Simulation summary

r2SCAN run on Ti3WSi2Ge2 (Pm, no. 6) finished: N(E) within ~0.2 eV of EF = 0.476 states/eV per atom
RPBE run on ordered W0.5Mo0.5O2 (Cmmm, no. 65), uniaxial strain ε = -0.75% along [010] finished: total density of states (TDOS) at EF = 0.311 states/eV per atom